Calculated properties

Crystal	Space group	System	Method	Average Li intercalation voltage [V]	Li insertion capacity [mAh/g]
manganese chromium oxide Mn3CrO8	P2/m	element: Li	r²SCAN+U	3.86	149
V2O2(SO4)3	C2	element: Li	r²SCAN+U+rVV10	4.66	62
SrMn(AsO4)2	P-3	element: Li	r²SCAN+U	3.74	123
CoF4	P21/c	element: Li	r²SCAN+U	6.64	97
AlCrO3(AsO4)	P1	element: Li	DFT-r2SCAN	3.87	98
CrAs2O7	P1	element: Li	r²SCAN+U	5.00	84
dichromium pentoxide (Cr2O5)	C2/c	element: Li	r²SCAN+U	3.91	71
MnCr5O16	P21/c	element: Li	r²SCAN+U	4.62	92
calcium cobalt manganese oxide CaCoMnO5	P-1	element: Li	r²SCAN+U	3.57	56
chromium fluoride Cr2F9	P1	element: Li	r²SCAN+U	6.32	95
scandium chromium vanadium oxide ScCrVO7	P1	element: Li	r²SCAN+U	3.53	100
chromium oxide Cr5O12	Pbcn	element: Li	r²SCAN+U	3.18	29
MnGeF8	Imm2	element: Li	r²SCAN+U	5.85	94